Relaxed structures from a DFT study of CoCp2 adsorbed on Ge(100)-(2×1), with one Cl on each dimer atom

They can include metastable forms and reference structures, such as a clean host or a free molecule. Learned potentials proposed many of the starting structures, and made any amorphous part.

A slab (C10Cl8CoGe56H26, net moment 1 μB), relaxed in r2SCAN+rVV10 with the first 32 atoms held:
101
Lattice="11.3135 0 0 0 11.3135 0 0 0 32" pbc="T T F"
H 3.676 0.848 5.005
H 9.331 0.846 5
H 4.809 1.98 5.005
H 10.467 1.982 5
H 0.846 3.675 5
H 6.505 3.676 5.005
H 1.982 4.811 5
H 7.637 4.809 5.005
H 3.675 6.503 5
H 9.333 6.505 5.005
H 4.811 7.639 5
H 10.465 7.637 5.005
H 0.848 9.333 5.005
H 6.503 9.331 5
H 1.98 10.465 5.005
H 7.639 10.467 5
Ge 2.828 0 5.937
Ge 8.485 0 5.937
Ge 0 2.828 5.937
Ge 5.657 2.828 5.937
Ge 2.828 5.657 5.937
Ge 8.485 5.657 5.937
Ge 0 8.485 5.937
Ge 5.657 8.485 5.937
Ge 1.414 1.414 7.351
Ge 7.071 1.414 7.351
Ge 4.243 4.243 7.351
Ge 9.899 4.243 7.351
Ge 1.414 7.071 7.351
Ge 7.071 7.071 7.351
Ge 4.243 9.899 7.351
Ge 9.899 9.899 7.351
Ge 11.293 0.02 8.759
Ge 2.809 2.849 8.755
Ge 8.505 2.808 8.759
Ge 0.021 5.637 8.755
Ge 5.639 5.675 8.76
Ge 2.846 8.467 8.76
Ge 8.464 8.505 8.755
Ge 5.676 11.293 8.755
Ge 4.243 1.415 10.094
Ge 7.073 4.24 10.106
Ge 9.899 7.071 10.094
Ge 1.412 9.902 10.105
Ge 9.899 1.414 10.245
Ge 1.415 4.243 10.237
Ge 4.243 7.071 10.241
Ge 7.07 9.898 10.237
Ge 2.829 0.01 11.48
Ge 5.656 2.82 11.483
Ge 8.494 5.657 11.483
Ge 11.303 8.485 11.48
Ge 0.005 2.832 11.688
Ge 2.828 5.655 11.688
Ge 5.658 8.485 11.688
Ge 8.481 11.309 11.688
Ge 1.473 1.37 13.025
Ge 7.012 1.457 13.024
Ge 4.294 4.178 13.018
Ge 9.857 4.301 13.024
Ge 7.135 7.019 13.018
Ge 1.349 7.122 13.013
Ge 9.943 9.84 13.025
Ge 4.192 9.964 13.013
Ge 6.206 5.108 14.223
Ge 2.283 9.031 14.215
Ge 5.132 0.519 14.286
Ge 3.354 2.307 14.287
Ge 7.981 3.333 14.253
Ge 10.794 6.182 14.286
Ge 9.006 7.96 14.287
Ge 0.508 10.806 14.253
Cl 8.466 2.846 16.311
Cl 2.848 2.851 16.335
Cl 5.733 5.582 16.305
Cl 0.029 5.676 16.333
Cl 2.767 8.545 16.289
Cl 8.462 8.466 16.335
Cl 0.027 11.286 16.314
Cl 5.637 11.285 16.333
H 3.092 5.889 17.3
H 5.423 8.222 17.304
C 3.062 5.892 18.377
C 5.417 8.252 18.381
H 1.533 7.446 18.823
H 3.855 9.774 18.822
H 4.632 4.395 18.905
H 6.918 6.688 18.913
C 3.882 5.098 19.237
C 2.236 6.713 19.186
C 6.211 7.434 19.242
C 4.59 9.075 19.187
Co 4.225 7.085 19.584
C 3.558 5.423 20.581
C 2.563 6.447 20.55
C 5.881 7.757 20.586
C 4.854 8.749 20.552
H 2.135 6.939 21.41
H 4.356 9.175 21.41
H 4.026 5.018 21.465
H 6.285 7.292 21.471

A slab (C10Cl8CoGe56H26, net moment 1 μB), relaxed in r2SCAN+rVV10 with the first 32 atoms held:
101
Lattice="11.3135 0 0 0 11.3135 0 0 0 32" pbc="T T F"
H 3.676 0.848 5.005
H 9.331 0.846 5
H 4.809 1.98 5.005
H 10.467 1.982 5
H 0.846 3.675 5
H 6.505 3.676 5.005
H 1.982 4.811 5
H 7.637 4.809 5.005
H 3.675 6.503 5
H 9.333 6.505 5.005
H 4.811 7.639 5
H 10.465 7.637 5.005
H 0.848 9.333 5.005
H 6.503 9.331 5
H 1.98 10.465 5.005
H 7.639 10.467 5
Ge 2.828 0 5.937
Ge 8.485 0 5.937
Ge 0 2.828 5.937
Ge 5.657 2.828 5.937
Ge 2.828 5.657 5.937
Ge 8.485 5.657 5.937
Ge 0 8.485 5.937
Ge 5.657 8.485 5.937
Ge 1.414 1.414 7.351
Ge 7.071 1.414 7.351
Ge 4.243 4.243 7.351
Ge 9.899 4.243 7.351
Ge 1.414 7.071 7.351
Ge 7.071 7.071 7.351
Ge 4.243 9.899 7.351
Ge 9.899 9.899 7.351
Ge 11.293 0.02 8.759
Ge 2.808 2.848 8.758
Ge 8.505 2.811 8.757
Ge 0.017 5.637 8.757
Ge 5.637 5.676 8.759
Ge 2.849 8.466 8.754
Ge 8.465 8.505 8.759
Ge 5.676 11.292 8.754
Ge 4.241 1.407 10.095
Ge 7.071 4.241 10.102
Ge 9.9 7.07 10.102
Ge 1.42 9.9 10.096
Ge 9.899 1.42 10.241
Ge 1.408 4.242 10.24
Ge 4.239 7.072 10.239
Ge 7.069 9.902 10.239
Ge 2.826 0.002 11.485
Ge 5.66 2.813 11.474
Ge 8.483 5.658 11.488
Ge 0.013 8.481 11.476
Ge 8.482 0.007 11.685
Ge 11.311 2.831 11.697
Ge 2.82 5.659 11.684
Ge 5.647 8.495 11.687
Ge 1.468 1.359 13.026
Ge 7.012 1.464 13.032
Ge 4.284 4.17 12.99
Ge 9.84 4.301 13.034
Ge 7.114 7.027 13.016
Ge 1.363 7.128 13.033
Ge 9.97 9.857 12.992
Ge 4.181 9.96 13.028
Ge 6.159 5.123 14.217
Ge 9.016 7.982 14.221
Ge 5.126 0.525 14.281
Ge 3.345 2.31 14.276
Ge 7.95 3.357 14.271
Ge 10.783 6.191 14.274
Ge 2.301 9.014 14.28
Ge 0.517 10.796 14.277
Cl 5.638 0 16.333
Cl 11.294 0.012 16.311
Cl 2.813 2.847 16.31
Cl 5.546 5.591 16.264
Cl 2.826 8.5 16.331
Cl 8.542 8.594 16.267
Cl 8.412 2.907 16.351
Cl 11.233 5.727 16.353
H 5.883 8.244 17.26
H 8.173 5.965 17.415
C 5.821 8.297 18.334
C 8.159 5.975 18.492
H 4.28 6.756 18.81
H 7.346 9.849 18.832
H 6.598 4.455 18.965
H 9.663 7.546 18.977
C 4.968 7.51 19.16
C 6.595 9.152 19.171
C 7.324 5.17 19.32
C 8.953 6.812 19.326
Co 6.947 7.172 19.621
C 5.245 7.843 20.512
C 6.255 8.86 20.52
C 7.567 5.543 20.669
C 8.576 6.561 20.672
H 4.797 7.392 21.384
H 6.697 9.305 21.398
H 7.061 5.152 21.538
H 8.959 7.067 21.545

A slab (C10Cl8CoGe56H26, net moment 1 μB), relaxed in r2SCAN+rVV10 with the first 32 atoms held:
101
Lattice="11.3135 0 0 0 11.3135 0 0 0 32" pbc="T T F"
H 3.676 0.848 5.005
H 9.331 0.846 5
H 4.809 1.98 5.005
H 10.467 1.982 5
H 0.846 3.675 5
H 6.505 3.676 5.005
H 1.982 4.811 5
H 7.637 4.809 5.005
H 3.675 6.503 5
H 9.333 6.505 5.005
H 4.811 7.639 5
H 10.465 7.637 5.005
H 0.848 9.333 5.005
H 6.503 9.331 5
H 1.98 10.465 5.005
H 7.639 10.467 5
Ge 2.828 0 5.937
Ge 8.485 0 5.937
Ge 0 2.828 5.937
Ge 5.657 2.828 5.937
Ge 2.828 5.657 5.937
Ge 8.485 5.657 5.937
Ge 0 8.485 5.937
Ge 5.657 8.485 5.937
Ge 1.414 1.414 7.351
Ge 7.071 1.414 7.351
Ge 4.243 4.243 7.351
Ge 9.899 4.243 7.351
Ge 1.414 7.071 7.351
Ge 7.071 7.071 7.351
Ge 4.243 9.899 7.351
Ge 9.899 9.899 7.351
Ge 11.296 0.017 8.76
Ge 2.808 2.848 8.756
Ge 8.507 2.806 8.756
Ge 0.021 5.637 8.756
Ge 5.635 5.679 8.757
Ge 2.845 8.468 8.76
Ge 8.465 8.506 8.757
Ge 5.677 11.292 8.756
Ge 4.236 1.407 10.095
Ge 7.071 4.243 10.091
Ge 9.906 7.078 10.095
Ge 1.414 9.899 10.112
Ge 9.901 1.412 10.241
Ge 1.414 4.243 10.24
Ge 4.24 7.073 10.242
Ge 7.071 9.899 10.241
Ge 2.829 0.002 11.497
Ge 5.652 2.825 11.463
Ge 8.488 5.662 11.463
Ge 11.312 8.485 11.497
Ge 0.005 2.824 11.69
Ge 2.824 5.661 11.69
Ge 5.653 8.49 11.69
Ge 8.489 11.308 11.69
Ge 1.466 1.359 13.038
Ge 7.005 1.466 12.998
Ge 4.294 4.178 13.001
Ge 9.847 4.308 12.998
Ge 7.135 7.02 13.001
Ge 1.362 7.127 13.037
Ge 9.954 9.847 13.039
Ge 4.187 9.952 13.037
Ge 7.968 3.345 14.226
Ge 6.173 5.14 14.229
Ge 5.137 0.529 14.271
Ge 3.356 2.31 14.272
Ge 10.785 6.176 14.271
Ge 9.004 7.957 14.273
Ge 2.305 9.009 14.29
Ge 0.523 10.791 14.29
Cl 8.595 2.717 16.227
Cl 5.551 5.762 16.234
Cl 5.679 0.053 16.326
Cl 2.88 2.845 16.329
Cl 11.264 5.636 16.326
Cl 8.466 8.43 16.329
Cl 2.813 8.501 16.337
Cl 0.016 11.298 16.338
H 5.928 3.103 17.345
H 8.215 5.381 17.344
C 5.911 3.075 18.421
C 8.243 5.398 18.42
H 7.46 1.541 18.887
H 9.771 3.843 18.885
H 4.388 4.624 18.919
H 6.701 6.928 18.919
C 6.721 2.241 19.244
C 9.074 4.585 19.242
C 5.089 3.878 19.26
C 7.443 6.223 19.26
Co 7.084 4.23 19.632
C 6.434 2.561 20.598
C 5.424 3.578 20.608
C 8.757 4.873 20.596
C 7.744 5.888 20.607
H 6.912 2.137 21.467
H 5.011 4.049 21.486
H 9.179 4.393 21.466
H 7.275 6.303 21.486

A slab (C10Cl8CoGe56H26, net moment 1 μB), relaxed in r2SCAN+rVV10 with the first 32 atoms held:
101
Lattice="11.3135 0 0 0 11.3135 0 0 0 32" pbc="T T F"
H 3.676 0.848 5.005
H 9.331 0.846 5
H 4.809 1.98 5.005
H 10.467 1.982 5
H 0.846 3.675 5
H 6.505 3.676 5.005
H 1.982 4.811 5
H 7.637 4.809 5.005
H 3.675 6.503 5
H 9.333 6.505 5.005
H 4.811 7.639 5
H 10.465 7.637 5.005
H 0.848 9.333 5.005
H 6.503 9.331 5
H 1.98 10.465 5.005
H 7.639 10.467 5
Ge 2.828 0 5.937
Ge 8.485 0 5.937
Ge 0 2.828 5.937
Ge 5.657 2.828 5.937
Ge 2.828 5.657 5.937
Ge 8.485 5.657 5.937
Ge 0 8.485 5.937
Ge 5.657 8.485 5.937
Ge 1.414 1.414 7.351
Ge 7.071 1.414 7.351
Ge 4.243 4.243 7.351
Ge 9.899 4.243 7.351
Ge 1.414 7.071 7.351
Ge 7.071 7.071 7.351
Ge 4.243 9.899 7.351
Ge 9.899 9.899 7.351
Ge 11.301 0.013 8.761
Ge 8.504 2.818 8.754
Ge 2.808 2.85 8.754
Ge 0.009 5.644 8.764
Ge 5.632 5.678 8.755
Ge 2.842 8.474 8.753
Ge 8.476 8.495 8.761
Ge 5.675 11.289 8.756
Ge 4.243 1.417 10.085
Ge 7.065 4.248 10.091
Ge 9.924 7.097 10.126
Ge 1.399 9.876 10.11
Ge 9.911 1.43 10.229
Ge 1.426 4.258 10.239
Ge 4.212 7.055 10.232
Ge 7.07 9.884 10.235
Ge 2.819 0.007 11.451
Ge 5.646 2.836 11.46
Ge 8.473 5.672 11.466
Ge 0.112 8.393 11.546
Ge 0.015 2.849 11.693
Ge 2.827 5.648 11.73
Ge 5.63 8.461 11.675
Ge 8.504 11.31 11.65
Ge 7.018 1.453 12.939
Ge 9.997 9.84 12.913
Ge 1.481 1.361 13.013
Ge 9.841 4.331 12.996
Ge 7.09 6.999 13.026
Ge 4.165 9.944 12.976
Ge 4.312 4.176 13.051
Ge 1.438 6.997 13.289
Ge 5.169 0.484 14.198
Ge 8.002 3.292 14.202
Ge 8.966 8.048 14.181
Ge 0.499 10.805 14.242
Ge 3.393 2.252 14.259
Ge 6.216 5.078 14.303
Ge 10.664 6.222 14.326
Ge 2.3 9.056 14.288
Cl 2.515 5.554 15.117
H 4.497 5.426 16.023
Cl 8.657 2.565 16.147
Cl 5.758 0.009 16.239
Cl 8.529 8.811 16.176
Cl 0.006 0.003 16.285
C 5.559 5.411 16.31
Cl 2.997 2.467 16.395
Cl 2.914 8.845 16.373
Cl 10.675 5.74 16.452
H 5.889 7.638 16.595
C 6.116 6.632 16.919
H 5.73 3.303 17.139
C 6.027 4.339 17.212
H 2.487 5.979 17.886
C 7.082 6.272 17.884
C 7.025 4.857 18.065
H 7.724 6.956 18.417
Co 5.214 5.692 18.464
C 3.174 5.932 18.719
H 7.62 4.283 18.758
H 3.813 8.056 18.959
H 3.333 3.745 19.121
C 3.896 7.027 19.274
C 3.639 4.752 19.358
C 4.751 6.531 20.312
C 4.601 5.128 20.358
H 5.431 7.121 20.906
H 5.143 4.449 20.997
